Computed values

Crystal & System & Functional & Remark & Result \\
\hline
m-zirconium oxide & germanium–germanium defect pair (Ge$_{Zr}$–Ge$_{Zr}$), charge +1, spin 1/2, about Ci symmetry, nucleus: Zr with 7 O at 2.04 to 2.29 Å, 4.81 Å from the atom with the most spin, mean of 2 alike & PBEsol on HSE06 geometries & - & quadrupole interaction constant eQV_zz/h for zirconium-91 32.5 MHz; spin density integrated over the atom's Voronoi cell 0.000 electrons \\
monoclinic HfO$_{2}$(-111) fluorinated to 18.3 F atoms/nm² & surface Hf atom (bonded to 4 F and 4 O; 2.2 Å below the adsorbate-free surface's top heavy atom) beside intact adsorbed PH3, coverage 0.76 per nm² & HSE06 ΔSCF on r²SCAN+rVV10 geometries & its lab check passed, but had no case like this; the surface is metastable, as it has a lower form; a bond of the surface opens; less sure for a transition metal in a compound & Hf 4f7/2 core-level shift with respect to the substrate line 1.04 eV \\
clean (0001) surface of β-Si$_{3}$N$_{4}$ & N atom (in C10H29N5Ta; bonded to 2 C and Ta; N-C 1.45 to 1.46 Å, N-Ta 2.06 Å; one of 2 alike) of reacted Ta(NMe2)5 (split into C8H23N4Ta (on N and Si), H (on N) and C2H6N (on Si)), coverage 0.67 per nm² & PBEsol ΔSCF on r²SCAN+rVV10 geometries & not checked against measurements; the surface is metastable, as it has a lower form; other products may be lower & shift of the N 1s binding energy relative to N bonded to 2 C and Ta in gaseous Ta(NMe2)5, mean over 5 alike atoms 1.08 eV \\
Ti(NMe2)4 adsorbed on bare GaAs(110) & coverage 0.74 per nm², intact & r²SCAN+rVV10 & - & E$_{def}$(surface) 0.77 eV; E(adsorbate in adsorbed geometry) − E(relaxed free adsorbate) 1.58 eV; adsorbate-surface interaction energy E$_{int}$ at the adsorbed geometry -3.93 eV; nonlocal dispersion contribution to the adsorption energy -0.87 eV \\